Task: estimate the r2SCAN+U+rVV10 shifted to the HSE06 gap result for CsKCoBr4 (#11).
Answer: photon energy hν at the 1 per micron onset of direct absorption 4.24 eV, computed E_onset − Eg 0.05 eV, photon energy hν at the 10 per micron onset of direct absorption 4.40 eV, direct optical absorption coefficient α at λ = 589 nm 0.00 per μm and ideal solar cell efficiency for a 0.5 μm thick absorber with direct absorption only 0.0 %

Task: estimate the r2SCAN shifted to the HSE06 gap result for KBeAsO4 (I-4).
Answer: photon energy hν at the 1 per micron onset of direct absorption 6.98 eV, computed E_onset − Eg 0.52 eV, photon energy hν at the 10 per micron onset of direct absorption 7.48 eV, direct optical absorption coefficient α at λ = 589 nm 0.00 per μm and ideal solar cell efficiency for a 0.5 μm thick absorber with direct absorption only 0.0 %

Q: What does r2SCAN shifted to the HSE06 gap give for NaZnHSe (#166)?
A: The photon energy hν at the 1 per micron onset of direct absorption is 3.53 eV, the computed E_onset − Eg is 0.25 eV, the photon energy hν at the 10 per micron onset of direct absorption is 4.15 eV, the direct optical absorption coefficient α at λ = 589 nm is 0.00 per μm and the ideal solar cell efficiency for a 0.5 μm thick absorber with direct absorption only is 1.5 %.

Q: What does r2SCAN shifted to the HSE06 gap give for PbBi2Nb2O9 (lead bismuth niobate) (#36)?
A: The photon energy hν at the 1 per micron onset of direct absorption is 4.17 eV, the computed E_onset − Eg is 0.72 eV, the photon energy hν at the 10 per micron onset of direct absorption is 4.66 eV, the direct optical absorption coefficient α at λ = 589 nm is 0.00 per μm and the ideal solar cell efficiency for a 0.5 μm thick absorber with direct absorption only is 0.0 %.

Q: What does r2SCAN+rVV10 shifted to the HSE06 gap give for SiSeS (P21/c)?
A: The photon energy hν at the 1 per micron onset of direct absorption is 3.83 eV, the computed E_onset − Eg is 0.14 eV, the photon energy hν at the 10 per micron onset of direct absorption is 4.24 eV, the direct optical absorption coefficient α at λ = 589 nm is 0.00 per μm and the ideal solar cell efficiency for a 0.5 μm thick absorber with direct absorption only is 0.2 %.

Task: estimate the r2SCAN+rVV10 shifted to the HSE06 gap result for C24H26Cl14N4Si (#12).
Answer: photon energy hν at the 1 per micron onset of direct absorption 4.02 eV, computed E_onset − Eg 0.15 eV, photon energy hν at the 10 per micron onset of direct absorption 5.27 eV, direct optical absorption coefficient α at λ = 589 nm 0.00 per μm and ideal solar cell efficiency for a 0.5 μm thick absorber with direct absorption only 0.0 %

Task: estimate the r2SCAN+rVV10 shifted to the HSE06 gap result for Rb3Pb2PaS6 (#12).
Answer: photon energy hν at the 1 per micron onset of direct absorption 3.23 eV, computed E_onset − Eg 0.55 eV, photon energy hν at the 10 per micron onset of direct absorption 3.56 eV, direct optical absorption coefficient α at λ = 589 nm 0.00 per μm and ideal solar cell efficiency for a 0.5 μm thick absorber with direct absorption only 2.6 %

Task: estimate the r2SCAN shifted to the HSE06 gap result for KBa3BiO6 (#167).
Answer: photon energy hν at the 1 per micron onset of direct absorption 3.52 eV, computed E_onset − Eg 0.25 eV, photon energy hν at the 10 per micron onset of direct absorption 3.93 eV, direct optical absorption coefficient α at λ = 589 nm 0.00 per μm and ideal solar cell efficiency for a 0.5 μm thick absorber with direct absorption only 1.2 %

Task: estimate the r2SCAN shifted to the HSE06 gap result for Ba3Dy2O5Cl2 (#139) (remark: 4f levels left out).
Answer: photon energy hν at the 1 per micron onset of direct absorption 5.86 eV, computed E_onset − Eg 0.78 eV, photon energy hν at the 10 per micron onset of direct absorption 6.34 eV, direct optical absorption coefficient α at λ = 589 nm 0.00 per μm and ideal solar cell efficiency for a 0.5 μm thick absorber with direct absorption only 0.0 %

Task: estimate the r2SCAN shifted to the HSE06 gap result for Rb2HgGeO4 (I-4).
Answer: photon energy hν at the 1 per micron onset of direct absorption 3.05 eV, computed E_onset − Eg 0.05 eV, photon energy hν at the 10 per micron onset of direct absorption 3.85 eV, direct optical absorption coefficient α at λ = 589 nm 0.00 per μm and ideal solar cell efficiency for a 0.5 μm thick absorber with direct absorption only 3.8 %

Task: estimate the r2SCAN+rVV10 shifted to the HSE06 gap result for BiN3S4Cl4 (#2).
Answer: photon energy hν at the 1 per micron onset of direct absorption 3.04 eV, computed E_onset − Eg 0.07 eV, photon energy hν at the 10 per micron onset of direct absorption 3.47 eV, direct optical absorption coefficient α at λ = 589 nm 0.00 per μm and ideal solar cell efficiency for a 0.5 μm thick absorber with direct absorption only 3.3 %

Task: estimate the r2SCAN shifted to the HSE06 gap result for alpha-Na2PtO3.
Answer: photon energy hν at the 1 per micron onset of direct absorption 3.44 eV, computed E_onset − Eg 0.23 eV, photon energy hν at the 10 per micron onset of direct absorption 3.65 eV, direct optical absorption coefficient α at λ = 589 nm 0.00 per μm and ideal solar cell efficiency for a 0.5 μm thick absorber with direct absorption only 1.5 %